Calculated properties

Crystal; Symmetry; Theory; Result
Ga4NAs3; P3m1; TASK; calculated band gap 0.00 eV
In2AlSe4; I-4; DFT-PBEsol; DOS within ~0.2 eV of E_F 0.331 states/eV per atom